With BSE on r²SCAN, we obtain for Ag₂AlBS₄ [I4̄] a X-ray linear dichroism (XLD) at the boron K edge of 3.70 Mb.